First-principles data

DFT-HSE06 predicts that AuOF (C2/c) has a calculated direct band gap of 2.60 eV.
r2SCAN+U ΔSCF gives NaLiMgS2 (P3m1) a Stokes shift of the Eu²⁺ emission of 0.20 eV and an energy separation from the Eu²⁺ 5d level up to the CBM of 0.52 eV.
Quantum ESPRESSO (PBE, equivalent core) predicts that the S-bridged dimer H2N–Si–S–Si(O)–OH (strain ε = −0.5%) has an O 1s core-level shift of 0.45 eV, a Si 2p binding energy shift of the left atom of 1.12 eV and a Si 2p XPS shift of the right-hand atom of 2.01 eV.
DFT-HSE06 predicts that Hg3Te2Br2 (I2_13) has a calculated direct band gap of 2.66 eV. Experimentally, it has a band gap of 2.7 eV (cubic).